Relaxed structures from a DFT study of Al on Ge's site in Ge4SeS3 (P-1)

They can include metastable forms and reference structures, such as a clean host or a free molecule. Learned potentials proposed many of the starting structures, and made any amorphous part.

A periodic cell (AlGe31S24Se8, charge -1), relaxed in r2SCAN+rVV10 with forces of up to 0.14 eV/Å left:
64
Lattice="2.3529 -11.3034 -0.0003 -11.5463 -0.0593 -0.0006 -3.515 2.8268 -10.6645" pbc="T T T"
Ge -6.707 -7.255 -9.908
Ge -4.575 -4.717 -9.658
Ge -12.53 -7.523 -9.374
Ge -10.276 -4.663 -9.369
Ge -8.026 -1.791 -9.427
Ge -2.315 -1.729 -9.434
Ge -11.512 1.082 -9.378
Ge -5.638 0.961 -9.343
S -6.895 -4.974 -9.219
S -9.375 -7.882 -9.112
S -3.37 -7.917 -9.099
S -12.64 -5.076 -9.086
S -10.403 -2.232 -9.099
S -4.652 -2.108 -9.129
S -13.891 0.614 -9.054
S -8.06 0.608 -9.097
Se -6.323 -7.791 -7.182
S -3.992 -5.077 -7.173
S -9.715 -5.083 -7.036
Se -7.509 -2.201 -6.957
Se -1.761 -2.136 -6.954
S -10.937 0.621 -7.033
S -5.172 0.619 -6.964
Se -0.614 -7.777 -6.855
Ge -9.598 -7.508 -6.788
Ge -3.86 -7.442 -6.756
Ge -7.334 -4.741 -6.783
Ge -4.986 -1.806 -6.778
Ge -1.665 -4.677 -6.745
Ge -10.796 -1.78 -6.747
Ge -8.559 1.045 -6.75
Ge -2.802 1.001 -6.68
Ge -7.678 -6.783 -3.986
Ge -11.097 -3.892 -3.992
Ge -5.308 -3.877 -3.996
Ge -8.861 -1.111 -3.986
Ge -9.938 -9.52 -3.921
Ge -4.074 -9.514 -3.919
Ge -1.901 -6.799 -3.915
Ge -3.113 -1.076 -3.923
Se -5.163 -6.404 -3.755
Se -10.942 -6.415 -3.737
S -8.721 -3.517 -3.682
S -2.946 -3.495 -3.664
Se -12.141 -0.748 -3.728
Se -6.349 -0.738 -3.738
S -7.544 -9.167 -3.645
S -1.76 -9.153 -3.418
S -8.069 -6.332 -1.607
S -2.302 -6.297 -1.562
S -5.794 -3.548 -1.618
S -0.021 -3.484 -1.613
S -9.253 -0.693 -1.605
S -4.624 -9.177 -1.536
S 1.156 -9.121 -1.529
S -3.485 -0.695 -1.541
Ge -7.014 -9.579 -1.26
Ge -8.187 -3.916 -1.31
Ge -2.412 -3.875 -1.291
Ge -10.433 -6.761 -1.238
Ge -4.689 -6.733 -1.236
Ge -11.618 -1.131 -1.244
Ge -5.854 -1.14 -1.243
Al -1.119 -9.657 -1.101

A periodic cell (AlGe31S24Se8, charge +1), relaxed in r2SCAN+rVV10:
64
Lattice="2.3529 -11.3034 -0.0003 -11.5463 -0.0593 -0.0006 -3.515 2.8268 -10.6645" pbc="T T T"
Ge -12.55 -7.43 -9.508
Ge -6.863 -7.275 -9.538
Ge -4.664 -4.582 -9.464
Ge -5.71 0.978 -9.463
Ge -10.302 -4.616 -9.36
Ge -8.057 -1.772 -9.449
Ge -2.215 -1.798 -9.436
Ge -11.409 0.997 -9.398
S -3.451 -7.822 -9.312
S -9.17 -7.85 -9.164
S -12.68 -5.044 -9.066
S -7.017 -4.921 -9.065
S -10.425 -2.198 -9.083
S -4.626 -2.203 -9.15
S -13.807 0.571 -9.134
S -8.095 0.65 -9.105
Se -6.363 -7.761 -7.086
S -4.052 -4.985 -7.147
S -5.143 0.659 -7.097
Se -0.559 -7.809 -6.986
S -9.804 -5.043 -7.003
S -10.922 0.628 -7.029
Se -7.544 -2.103 -6.946
Se -1.759 -2.136 -6.927
Ge -9.596 -7.45 -6.762
Ge -3.883 -7.356 -6.834
Ge -5.029 -1.743 -6.759
Ge -2.76 0.981 -6.789
Ge -1.671 -4.666 -6.71
Ge -7.441 -4.626 -6.661
Ge -10.785 -1.782 -6.712
Ge -8.545 1.014 -6.741
Ge -7.762 -6.742 -3.962
Ge -11.127 -3.91 -3.973
Ge -5.346 -3.832 -3.993
Ge -8.865 -1.08 -3.972
Ge -3.074 -1.104 -3.952
Ge -9.96 -9.553 -3.92
Ge -3.963 -9.493 -3.812
Ge -1.907 -6.915 -3.772
Se -5.238 -6.362 -3.813
S -7.587 -9.14 -3.673
Se -10.978 -6.445 -3.689
S -8.744 -3.499 -3.692
S -2.955 -3.518 -3.686
Se -12.111 -0.777 -3.737
Se -6.338 -0.71 -3.709
S -1.721 -9.196 -2.955
S -4.73 -9.107 -1.572
S -8.097 -6.312 -1.586
S -5.832 -3.522 -1.609
S -0.035 -3.51 -1.607
S -9.247 -0.678 -1.602
S 1.28 -9.136 -1.48
S -2.399 -6.262 -1.525
S -3.442 -0.849 -1.504
Ge -7.077 -9.556 -1.307
Ge -4.799 -6.674 -1.304
Ge -8.228 -3.889 -1.334
Ge -2.455 -3.856 -1.315
Ge -10.451 -6.753 -1.202
Ge -11.593 -1.168 -1.25
Ge -5.868 -1.131 -1.23
Al -0.772 -9.971 -0.92

A periodic cell (AlGe71S54Se18, charge -1), relaxed in r2SCAN+rVV10:
144
Lattice="6.8548 8.5378 -10.6638 6.9353 8.5062 10.6651 10.3842 -8.4173 -10.6642" pbc="T T T"
Ge 14.536 1.168 -17.36
Ge 18.848 4.796 -14.651
Ge 14.291 -0.917 -14.593
Ge 16.488 1.861 -14.613
Ge 13.069 4.744 -14.628
Se 13.227 2.21 -14.366
Se 18.99 2.264 -14.393
S 21.227 5.138 -14.361
S 15.437 5.122 -14.324
S 16.618 -0.531 -14.218
S 16.098 2.32 -12.252
S 12.569 5.072 -12.26
S 18.368 5.12 -12.273
S 11.468 -3.438 -12.243
S 13.772 -0.556 -12.176
S 10.301 2.249 -12.248
Ge 10.18 4.671 -11.977
Ge 15.981 4.734 -11.963
Ge 11.355 -1.04 -11.852
Ge 13.725 1.912 -11.867
Ge 12.523 7.491 -11.913
Ge 18.317 7.531 -11.935
Ge 15.269 -1.309 -10.231
Ge 17.436 1.212 -9.485
Ge 10.462 -7.323 -9.397
Ge 12.722 -4.399 -9.39
Ge 9.358 -1.734 -9.358
Ge 11.668 1.125 -9.357
Ge 8.143 3.974 -9.41
Ge 13.915 4.012 -9.417
Ge 19.697 4.07 -9.416
Ge 10.472 6.811 -9.352
S 15.091 0.879 -9.253
Ge 16.251 6.836 -9.344
Ge 22.019 6.854 -9.342
S 10.341 -4.937 -9.065
S 12.447 -2.078 -9.135
S 9.293 0.706 -9.075
S 11.541 3.561 -9.074
S 17.336 3.674 -9.109
S 8.082 6.39 -9.071
S 13.862 6.42 -9.07
S 19.634 6.474 -9.064
S 10.344 9.228 -9.075
S 16.115 9.257 -9.065
S 21.883 9.262 -9.062
Se 15.517 -1.993 -7.109
S 7.512 -4.977 -6.978
S 6.41 0.675 -7.003
S 12.212 0.692 -7.033
Se 14.426 3.564 -6.957
S 5.229 6.337 -6.985
S 10.99 6.381 -6.997
S 16.759 6.417 -6.985
Se 9.71 -2.075 -6.861
Se 8.634 3.569 -6.93
Se 7.433 9.229 -6.914
Se 13.204 9.262 -6.92
Se 18.969 9.296 -6.911
Ge 12.286 -1.742 -6.822
Ge 14.598 0.984 -6.832
Ge 9.883 -4.604 -6.692
Ge 6.513 -1.739 -6.716
Ge 8.783 1.029 -6.714
Ge 5.363 3.928 -6.706
Ge 11.142 3.976 -6.713
Ge 16.921 3.997 -6.745
Ge 7.605 6.698 -6.702
Ge 13.366 6.737 -6.704
Ge 19.127 6.773 -6.694
Ge 9.937 9.691 -6.719
Ge 15.703 9.666 -6.696
Ge 8.445 -1.013 -3.966
Ge 14.256 -1.009 -4.045
Ge 5.047 1.852 -3.963
Ge 10.812 1.906 -3.962
Ge 16.592 1.923 -3.975
Ge 13.047 4.663 -3.96
Ge 18.829 4.694 -3.956
Ge 11.869 10.315 -3.968
Ge 14.226 13.229 -3.979
Ge 7.279 4.618 -3.944
Ge 9.621 7.568 -3.916
Ge 15.447 7.571 -3.944
Ge 17.659 10.313 -3.939
Se 5.189 -0.676 -3.741
Se 10.957 -0.62 -3.748
S 7.419 2.215 -3.661
S 13.185 2.261 -3.678
S 18.96 2.29 -3.669
Se 4.019 4.987 -3.706
Se 9.783 5.036 -3.722
Se 15.559 5.04 -3.736
Se 14.376 10.697 -3.734
S 16.6 13.587 -3.672
S 11.997 7.912 -3.643
S 17.814 7.925 -3.589
S 2.271 -0.654 -1.598
S 8.048 -0.612 -1.592
S 13.829 -0.587 -1.645
S 4.553 2.139 -1.587
S 10.324 2.214 -1.589
S 16.091 2.23 -1.604
S 6.886 5.013 -1.58
S 12.645 5.064 -1.587
S 14.918 7.893 -1.584
S 11.472 10.736 -1.592
S 13.74 13.551 -1.602
S 9.119 7.896 -1.53
Ge 2.158 1.762 -1.298
Ge 7.934 1.804 -1.297
Ge 13.705 1.821 -1.325
Al 6.849 7.373 -1.312
Ge 12.535 7.486 -1.287
Ge 11.351 13.159 -1.327
Ge 13.683 15.963 -1.256
Ge 4.513 4.547 -1.206
Ge 10.268 4.627 -1.235
Ge 16.019 4.639 -1.243
Ge 9.099 10.319 -1.232
Ge 14.861 10.309 -1.244
Ge 5.873 1.13 1.253
Ge 11.63 1.157 1.258
Ge 8.184 3.931 1.304
Ge 13.945 3.965 1.32
Ge 10.464 6.775 1.257
Ge 12.814 9.606 1.308
S 5.801 3.524 1.574
S 11.553 3.564 1.603
S 8.094 6.345 1.582
S 13.841 6.368 1.598
S 10.429 9.208 1.584
S 12.704 12.035 1.593
S 2.904 3.54 3.634
S 7.52 9.18 3.587
S 8.69 3.525 3.671
Se 10.924 6.415 3.75
Se 9.79 12.06 3.733
Ge 5.269 3.974 3.945
Ge 9.878 9.514 3.937
Ge 11.057 3.893 3.974
Ge 7.563 6.776 3.958
Ge 9.611 7.451 6.686
Se 6.368 7.807 6.912

A periodic cell (AlGe71S54Se18, charge +1), relaxed in r2SCAN+rVV10:
144
Lattice="6.8548 8.5378 -10.6638 6.9353 8.5062 10.6651 10.3842 -8.4173 -10.6642" pbc="T T T"
Ge 14.562 1.168 -17.412
Ge 14.112 -0.972 -14.784
S 16.551 -0.587 -14.782
Ge 16.472 1.833 -14.572
Ge 18.837 4.806 -14.63
Se 14.347 -3.476 -14.477
Ge 13.179 4.693 -14.536
Se 18.994 2.281 -14.435
Se 13.329 2.157 -14.31
S 21.207 5.137 -14.31
S 15.534 5.065 -14.109
S 13.729 -0.776 -12.353
S 11.449 -3.47 -12.281
S 10.341 2.21 -12.228
S 12.6 5.061 -12.217
S 18.414 5.15 -12.199
S 16.325 1.372 -12.13
Ge 11.337 -1.072 -12
Ge 10.216 4.642 -11.962
Ge 12.522 7.489 -11.913
Ge 18.362 7.593 -11.884
Ge 13.871 1.548 -11.842
Ge 16.149 4.814 -11.709
Ge 10.489 -7.325 -9.475
Ge 12.823 -4.521 -9.36
Ge 9.316 -1.705 -9.4
Ge 15.101 -1.678 -9.359
Ge 8.156 3.937 -9.431
Ge 13.9 3.938 -9.399
Ge 19.709 3.996 -9.448
Ge 10.476 6.776 -9.394
Ge 16.161 6.794 -9.439
Ge 22.015 6.85 -9.429
Ge 11.653 1.101 -9.336
Ge 17.458 1.074 -9.284
S 10.432 -4.912 -9.082
S 12.723 -2.096 -9.065
S 9.268 0.708 -9.055
S 11.532 3.525 -9.072
S 17.322 3.509 -9.128
S 8.092 6.361 -9.123
S 13.831 6.385 -9.088
S 19.627 6.426 -9.111
S 10.37 9.204 -9.11
S 16.14 9.186 -9.13
S 21.904 9.273 -9.103
S 15.045 0.728 -8.987
S 5.211 6.323 -7.088
S 16.77 6.35 -7.136
S 7.562 -4.972 -7.017
S 6.397 0.675 -6.999
S 12.154 0.702 -6.975
S 10.99 6.358 -7.023
Se 7.46 9.219 -7.005
Se 13.223 9.245 -6.951
Se 18.99 9.269 -6.955
Se 9.792 -2.101 -6.905
Se 8.619 3.567 -6.933
Se 14.39 3.595 -6.916
Ge 5.357 3.931 -6.75
Ge 16.902 3.965 -6.77
Ge 7.584 6.691 -6.766
Ge 19.133 6.738 -6.768
Ge 9.936 -4.63 -6.719
Ge 6.541 -1.735 -6.71
Ge 12.302 -1.704 -6.7
Ge 8.761 1.042 -6.689
Ge 11.124 3.958 -6.71
Ge 13.353 6.722 -6.707
Ge 9.956 9.603 -6.749
Ge 15.733 9.598 -6.736
Ge 14.519 1.07 -6.635
Ge 14.248 -1.003 -3.955
Ge 10.816 1.898 -3.963
Ge 16.607 1.88 -3.979
Ge 18.774 4.62 -3.992
Ge 13.028 4.659 -3.957
Ge 9.675 7.557 -4.023
Ge 15.384 7.57 -3.962
Ge 11.907 10.297 -3.956
Ge 14.279 13.196 -3.968
Ge 8.507 -1.094 -3.913
Ge 5.042 1.879 -3.939
Ge 7.232 4.691 -3.942
Ge 17.722 10.317 -3.911
Se 15.531 5.041 -3.754
Se 5.219 -0.657 -3.728
Se 10.995 -0.632 -3.711
S 18.971 2.239 -3.666
S 13.182 2.259 -3.667
Se 9.743 5.04 -3.722
S 12.019 7.89 -3.654
S 17.765 7.901 -3.682
Se 14.427 10.668 -3.736
S 16.645 13.564 -3.657
S 7.4 2.305 -3.599
Al 6.786 7.647 -1.963
S 2.308 -0.663 -1.589
S 8.049 -0.594 -1.57
S 13.856 -0.556 -1.585
S 4.558 2.237 -1.586
S 10.334 2.225 -1.59
S 16.102 2.229 -1.611
S 12.632 5.058 -1.586
S 6.705 5.375 -1.563
S 9.031 7.931 -1.643
S 14.923 7.866 -1.589
S 11.487 10.698 -1.595
S 13.776 13.512 -1.6
Ge 2.184 1.764 -1.297
Ge 7.955 1.828 -1.263
Ge 13.726 1.859 -1.309
Ge 16.015 4.632 -1.268
Ge 4.37 4.691 -1.295
Ge 12.54 7.474 -1.285
Ge 9.094 10.336 -1.29
Ge 11.4 13.117 -1.29
Ge 10.261 4.639 -1.231
Ge 14.889 10.289 -1.245
Ge 13.726 15.932 -1.242
Ge 5.883 1.119 1.224
Ge 11.673 1.131 1.221
Ge 8.195 3.942 1.305
Ge 13.979 3.959 1.285
Ge 10.468 6.774 1.275
Ge 12.813 9.58 1.307
S 5.816 3.534 1.592
S 11.587 3.544 1.571
S 8.1 6.348 1.622
S 13.871 6.378 1.581
S 10.421 9.186 1.603
S 12.709 12.005 1.563
S 8.75 3.46 3.644
S 2.957 3.47 3.654
Se 10.966 6.37 3.748
S 7.576 9.146 3.733
Se 9.782 12.038 3.702
Se 5.19 6.347 3.765
Ge 11.12 3.834 3.949
Ge 5.331 3.816 3.965
Ge 7.711 6.73 3.992
Ge 9.957 9.513 3.978
Ge 9.65 7.432 6.711
Se 6.37 7.781 6.934

A periodic cell (AlGe71S54Se18, atomic moments summing to 0.5 μB), relaxed in r2SCAN+rVV10:
144
Lattice="6.8548 8.5378 -10.6638 6.9353 8.5062 10.6651 10.3842 -8.4173 -10.6642" pbc="T T T"
Se 17.814 0.817 -17.572
Ge 14.553 1.172 -17.37
Ge 14.262 -0.904 -14.576
Ge 16.485 1.842 -14.561
Ge 13.074 4.751 -14.634
Ge 18.847 4.773 -14.626
Se 14.396 -3.431 -14.372
Se 13.212 2.225 -14.396
Se 18.991 2.246 -14.37
S 15.446 5.108 -14.327
S 21.22 5.14 -14.336
S 16.606 -0.537 -14.126
S 10.295 2.241 -12.253
S 12.578 5.062 -12.264
S 18.351 5.099 -12.26
S 11.465 -3.411 -12.247
S 13.719 -0.571 -12.231
S 16.049 2.293 -12.22
Ge 11.338 -0.984 -11.956
Ge 10.186 4.664 -11.974
Ge 15.956 4.713 -11.959
Ge 13.665 1.855 -11.904
Ge 12.525 7.477 -11.909
Ge 18.3 7.513 -11.917
Ge 15.112 -1.589 -9.542
Ge 17.367 1.142 -9.468
Ge 10.48 -7.335 -9.403
Ge 12.808 -4.503 -9.374
Ge 9.316 -1.682 -9.421
Ge 11.626 1.149 -9.367
Ge 8.127 3.977 -9.408
Ge 13.887 4.017 -9.422
Ge 19.667 4.036 -9.43
Ge 10.454 6.796 -9.351
Ge 16.231 6.821 -9.365
Ge 22.005 6.854 -9.351
S 10.42 -4.918 -9.07
S 12.709 -2.081 -9.128
S 9.245 0.738 -9.069
S 15.001 0.791 -9.103
S 11.514 3.573 -9.077
S 17.295 3.593 -9.12
S 8.066 6.393 -9.066
S 13.838 6.429 -9.069
S 19.617 6.454 -9.071
S 10.34 9.218 -9.071
S 16.122 9.242 -9.073
S 21.892 9.277 -9.075
S 7.562 -4.959 -6.996
S 6.384 0.691 -7
S 12.162 0.717 -7.016
S 5.198 6.342 -6.989
S 10.968 6.377 -6.992
S 16.749 6.388 -7.008
Se 9.801 -2.07 -6.935
Se 8.606 3.586 -6.92
Se 14.383 3.605 -6.945
Se 20.146 3.632 -6.942
Se 13.203 9.264 -6.928
Se 18.976 9.283 -6.925
Ge 12.323 -1.69 -6.758
Ge 9.938 -4.597 -6.702
Ge 6.522 -1.713 -6.711
Ge 8.752 1.056 -6.7
Ge 14.532 1.077 -6.715
Ge 5.334 3.936 -6.711
Ge 11.116 3.974 -6.706
Ge 16.897 3.978 -6.748
Ge 7.571 6.702 -6.703
Ge 13.342 6.738 -6.699
Ge 19.117 6.753 -6.703
Ge 9.941 9.634 -6.706
Ge 15.713 9.652 -6.707
Ge 8.455 -1.029 -3.962
Ge 14.226 -0.994 -3.963
Ge 5.048 1.865 -3.954
Ge 10.823 1.882 -3.961
Ge 16.59 1.926 -3.968
Ge 13.053 4.653 -3.954
Ge 15.404 7.575 -3.967
Ge 17.637 10.336 -3.955
Ge 14.231 13.23 -3.965
Ge 7.272 4.632 -3.918
Ge 18.821 4.688 -3.945
Ge 9.622 7.547 -3.917
Ge 11.863 10.309 -3.94
Se 5.187 -0.662 -3.731
Se 10.966 -0.645 -3.742
Se 16.736 -0.603 -3.749
S 13.193 2.25 -3.668
S 18.961 2.283 -3.663
Se 9.779 5.02 -3.708
Se 15.56 5.049 -3.737
S 17.773 7.934 -3.659
Se 14.372 10.703 -3.729
S 16.607 13.585 -3.667
S 7.418 2.229 -3.646
S 11.994 7.906 -3.641
S 2.269 -0.65 -1.588
S 8.047 -0.63 -1.59
S 13.822 -0.589 -1.594
S 4.543 2.171 -1.582
S 10.334 2.197 -1.59
S 16.096 2.226 -1.598
S 12.647 5.055 -1.583
S 14.92 7.885 -1.595
S 11.459 10.723 -1.571
S 13.741 13.539 -1.595
S 6.854 5.011 -1.524
S 9.153 7.874 -1.523
Ge 2.152 1.769 -1.303
Ge 7.945 1.786 -1.29
Ge 13.709 1.831 -1.307
Al 6.908 7.321 -1.268
Ge 12.54 7.479 -1.288
Ge 11.352 13.15 -1.308
Ge 13.684 15.956 -1.26
Ge 4.47 4.576 -1.219
Ge 10.281 4.609 -1.225
Ge 16.03 4.643 -1.25
Ge 9.09 10.301 -1.214
Ge 14.857 10.303 -1.245
Ge 5.863 1.11 1.249
Ge 10.506 6.789 1.24
Ge 11.645 1.139 1.253
Ge 8.212 3.904 1.297
Ge 13.979 3.963 1.312
Ge 12.809 9.62 1.304
S 5.817 3.521 1.589
S 11.589 3.557 1.599
S 8.129 6.332 1.551
S 13.875 6.388 1.59
S 10.427 9.211 1.585
S 12.687 12.044 1.59
Se 5.191 6.385 3.64
S 7.54 9.149 3.578
S 2.948 3.499 3.651
S 8.725 3.518 3.662
Se 10.946 6.399 3.736
Ge 5.32 3.873 3.945
Ge 7.678 6.767 3.917
Ge 9.895 9.519 3.939
Ge 11.097 3.874 3.969
Ge 9.613 7.452 6.708

A periodic cell (AlGe31S24Se8, charge +1), relaxed in r2SCAN+rVV10:
64
Lattice="2.3529 -11.3034 -0.0003 -11.5463 -0.0593 -0.0006 -3.515 2.8268 -10.6645" pbc="T T T"
Ge -12.569 -7.435 -9.485
Ge -6.884 -7.309 -9.499
Ge -4.659 -4.582 -9.423
Ge -8.066 -1.79 -9.421
Ge -2.232 -1.802 -9.411
Ge -11.432 0.987 -9.37
Ge -5.734 0.973 -9.446
S -3.487 -7.815 -9.32
Ge -10.307 -4.632 -9.332
S -9.201 -7.864 -9.132
S -10.433 -2.216 -9.058
S -4.637 -2.199 -9.118
S -13.827 0.564 -9.101
S -8.113 0.635 -9.082
S -12.69 -5.053 -9.041
S -7.021 -4.939 -9.037
S -4.066 -4.986 -7.097
S -5.172 0.666 -7.076
Se -6.389 -7.77 -7.038
Se -0.592 -7.815 -6.959
S -9.813 -5.053 -6.975
S -10.936 0.614 -7.001
Se -7.554 -2.116 -6.919
Se -1.768 -2.146 -6.902
Ge -3.907 -7.359 -6.819
Ge -2.791 0.977 -6.756
Ge -9.626 -7.461 -6.735
Ge -1.68 -4.674 -6.68
Ge -10.795 -1.795 -6.687
Ge -5.047 -1.734 -6.732
Ge -8.561 1.003 -6.713
Ge -7.445 -4.642 -6.64
Ge -11.127 -3.925 -3.955
Ge -5.339 -3.86 -3.974
Ge -3.063 -1.148 -3.95
Ge -9.93 -9.569 -3.923
Ge -7.747 -6.763 -3.942
Ge -8.868 -1.102 -3.949
Ge -3.96 -9.52 -3.789
Se -5.227 -6.385 -3.783
S -7.561 -9.164 -3.653
Ge -1.899 -6.936 -3.749
Se -10.974 -6.459 -3.671
S -2.945 -3.559 -3.664
S -8.745 -3.519 -3.671
Se -12.105 -0.795 -3.72
Se -6.34 -0.733 -3.691
S -1.707 -9.227 -2.946
S -8.095 -6.329 -1.566
S -5.832 -3.542 -1.591
S -0.034 -3.526 -1.585
S -9.246 -0.7 -1.575
S 1.306 -9.15 -1.479
S -4.718 -9.135 -1.545
S -2.386 -6.291 -1.497
S -3.441 -0.893 -1.5
Ge -7.067 -9.578 -1.28
Ge -4.786 -6.702 -1.27
Ge -8.226 -3.909 -1.314
Ge -2.449 -3.884 -1.289
Ge -10.448 -6.767 -1.182
Ge -11.594 -1.185 -1.23
Ge -5.873 -1.154 -1.209
Al -0.724 -10.026 -0.957

A periodic cell (AlGe71S54Se18, charge +1), relaxed in r2SCAN+rVV10:
144
Lattice="6.8548 8.5378 -10.6638 6.9353 8.5062 10.6651 10.3842 -8.4173 -10.6642" pbc="T T T"
Se 17.806 0.809 -17.539
Ge 14.561 1.174 -17.36
Ge 13.071 4.738 -14.638
Ge 18.839 4.742 -14.598
Ge 14.411 -0.905 -14.414
Ge 16.504 1.702 -14.38
Se 13.198 2.219 -14.39
S 15.447 5.08 -14.331
S 21.213 5.135 -14.323
S 16.664 -0.593 -13.576
S 12.581 5.053 -12.266
S 11.469 -3.406 -12.221
S 13.644 -0.535 -12.175
S 10.297 2.243 -12.237
S 18.347 5.092 -12.245
S 15.998 2.365 -12.137
Ge 10.188 4.664 -11.965
Ge 15.934 4.775 -11.956
Ge 11.285 -0.978 -11.943
Ge 13.609 1.901 -11.893
Ge 12.527 7.465 -11.913
Ge 18.311 7.506 -11.9
Ge 15.054 -1.524 -9.513
Ge 10.48 -7.348 -9.377
Ge 12.82 -4.531 -9.363
Ge 9.294 -1.677 -9.415
Ge 11.599 1.154 -9.35
Ge 17.284 1.185 -9.444
Ge 8.123 3.975 -9.389
Ge 13.871 4.023 -9.406
Ge 19.687 4.03 -9.414
Ge 16.211 6.821 -9.357
Ge 10.443 6.78 -9.335
Ge 22.007 6.851 -9.333
S 12.748 -2.073 -9.139
S 11.503 3.574 -9.066
S 17.293 3.559 -9.114
S 10.328 9.202 -9.059
S 16.125 9.237 -9.075
S 21.892 9.271 -9.068
S 10.436 -4.922 -9.045
S 9.223 0.74 -9.041
S 14.932 0.835 -9.034
S 8.054 6.391 -9.047
S 13.821 6.433 -9.043
S 19.614 6.442 -9.049
Se 15.557 -2.02 -7.064
S 7.566 -4.953 -6.994
S 6.368 0.703 -6.999
S 12.129 0.724 -6.989
S 5.204 6.356 -6.968
S 10.959 6.381 -6.972
S 16.764 6.38 -7.007
Se 9.818 -2.081 -6.936
Se 8.601 3.588 -6.896
Se 14.369 3.638 -6.915
Se 20.152 3.636 -6.925
Se 13.19 9.283 -6.911
Se 18.977 9.284 -6.911
Ge 9.938 -4.606 -6.68
Ge 6.499 -1.702 -6.72
Ge 12.324 -1.678 -6.736
Ge 8.735 1.057 -6.673
Ge 5.345 3.948 -6.697
Ge 11.111 3.975 -6.696
Ge 16.887 3.978 -6.717
Ge 7.575 6.699 -6.686
Ge 13.331 6.756 -6.675
Ge 19.128 6.76 -6.68
Ge 9.938 9.616 -6.695
Ge 15.702 9.678 -6.716
Ge 14.48 1.12 -6.639
Ge 8.457 -1.053 -3.957
Ge 5.046 1.854 -3.953
Ge 10.833 1.861 -3.966
Ge 16.591 1.921 -3.957
Ge 15.428 7.555 -3.98
Ge 14.239 13.218 -3.966
Ge 14.206 -0.996 -3.94
Ge 7.286 4.614 -3.889
Ge 13.06 4.643 -3.945
Ge 18.827 4.698 -3.913
Ge 9.628 7.526 -3.884
Ge 11.845 10.314 -3.918
Ge 17.627 10.338 -3.942
Se 5.181 -0.671 -3.739
Se 10.968 -0.663 -3.729
S 13.201 2.236 -3.657
S 18.96 2.283 -3.652
Se 9.792 5 -3.698
Se 15.57 5.03 -3.729
Se 14.36 10.692 -3.733
S 16.612 13.574 -3.659
S 7.418 2.204 -3.649
Se 4.029 4.987 -3.647
S 11.996 7.907 -3.633
S 17.788 7.932 -3.649
Se 8.602 10.626 -3.635
S 2.269 -0.654 -1.587
S 8.05 -0.651 -1.583
S 13.83 -0.593 -1.574
S 4.541 2.14 -1.573
S 10.349 2.174 -1.594
S 16.11 2.225 -1.593
S 12.668 5.048 -1.572
S 14.937 7.89 -1.617
S 13.75 13.545 -1.606
S 6.899 4.837 -1.453
S 9.305 7.85 -1.453
S 11.478 10.738 -1.541
Ge 2.146 1.758 -1.298
Ge 7.958 1.758 -1.294
Ge 13.725 1.826 -1.294
Ge 12.575 7.473 -1.287
Ge 11.364 13.164 -1.3
Ge 13.683 15.963 -1.28
Ge 4.477 4.528 -1.178
Ge 10.316 4.578 -1.226
Ge 16.041 4.642 -1.234
Ge 9.13 10.3 -1.16
Ge 14.863 10.308 -1.247
Al 7.252 7.017 -0.891
Ge 8.185 3.832 1.24
Ge 10.563 6.835 1.17
Ge 5.847 1.074 1.256
Ge 11.653 1.125 1.267
Ge 13.983 3.954 1.32
Ge 12.823 9.642 1.307
S 8.104 6.353 1.36
S 5.806 3.499 1.6
S 11.595 3.545 1.604
S 13.863 6.382 1.584
S 10.436 9.226 1.597
S 12.685 12.054 1.603
S 7.525 9.178 3.538
S 8.703 3.547 3.614
S 2.956 3.488 3.662
Se 10.922 6.413 3.682
Ge 7.653 6.799 3.808
Ge 9.898 9.528 3.948
Ge 5.32 3.864 3.954
Ge 11.073 3.894 3.952
Ge 9.608 7.44 6.714
Se 6.345 7.802 6.88
